Q: What does r²SCAN+rVV10 give for the (010) Hg₂P₂O₇·2H₂O surface (space group P1̄)?
A: The surface energy γ is 0.47 J/m^2.

Task: estimate the r2SCAN meta-GGA result for the (111̄) ordered MgGeAs₁.₅P₀.₅ surface (space group C2).
Answer: surface energy γ 0.70 J/m^2

Q: What does r2SCAN meta-GGA give for the (213̄0) YNi₄Ga₆ surface (space group P6̄m2) (without spin polarization)?
A: The surface energy γ is 1.43 J/m^2.

Q: What does r²SCAN+rVV10 give for the (102) CuTaF₆ surface (space group P4₂/mcm) (same facet, different termination) (remark: may be polar)?
A: The surface energy γ is 1.08 J/m^2.

Q: What does r²SCAN+rVV10 give for the (101̄7) ScInTe₂ surface (space group R3̄m)?
A: The surface energy γ is 0.40 J/m^2.

Q: What does r²SCAN+rVV10 give for the (332) NaAu₄F₅ surface (space group I4/m) (remark: perhaps lowered by a distortion)?
A: The surface energy γ is 0.37 J/m^2.

Q: What does r2SCAN meta-GGA give for the (012) Mg₅In₃ surface (space group Fmmm)?
A: The surface energy γ is 0.54 J/m^2.

Task: estimate the r2SCAN meta-GGA result for the (110) surface of TaGa3 (space group I4/mmm).
Answer: surface energy γ 1.27 J/m^2

Task: estimate the r²SCAN+rVV10 result for the (0001) Ca₂NBr surface (space group R3̄m).
Answer: surface energy γ 0.69 J/m^2

Q: What does r2SCAN meta-GGA give for the (110) perovskite LaYO₃ surface?
A: The surface energy γ is 1.32 J/m^2.

Q: What does r2SCAN meta-GGA give for the (101) surface of HfCoGe (space group Pnma)?
A: The surface energy γ is 1.91 J/m^2.

Task: estimate the r²SCAN+rVV10 result for the (110) surface of Bi16O25 (space group I-42m) (remark: perhaps lowered by a distortion).
Answer: surface energy γ 0.57 J/m^2